Computed values

Y₃HfRh₄ in P4/mmm / r²SCAN / bare conduction-electron plasma energy Ep 4.40 eV / smallest principal value of unscreened ħω_p 3.90 eV / lowest plasmon frequency 11.39 eV / plasmonic FOM (−Re ε/Im ε) at 633 nm 0.39 / total solar absorptance of an opaque surface 42 % / VLT (10 nm film) 44 %
Y₈RhGe₃Te₄ in R-3m / r2SCAN+rVV10 / Ge 4p PDOS per atom integrated over occupied states 3.3 / occupied Ge 4p band center relative to the Fermi level -1.69 eV / Te 5s PDOS per atom integrated over occupied states 1.7 / occupied Te 5s band center relative to the Fermi level -12.04 eV / Te 5p PDOS per atom integrated over occupied states 4.6 / occupied Te 5p band center relative to the Fermi level -3.68 eV